Computed values

Q: What does DFT-PBEsol give for the (100) surface of W3GeSi5 (Fmm2) (9.1 Å film)?
A: The mean distance to the nearest neighbour is 2.525 Å, the distance between the film's outermost nuclei is 7.319 Å and the shortest distance between two atoms is 2.491 Å.